PBE+D3 run on Bi₂S₃ (bismuth sulfide), isolated sheet, uniaxially strained by +1.5% along a shortest lattice vector finished: conduction band minimum below the vacuum level = 5.45 eV
GGA-PBEsol run on PbFI, sheet, +1.5% biaxial strain in its plane finished: conduction band minimum below the vacuum level = 4.32 eV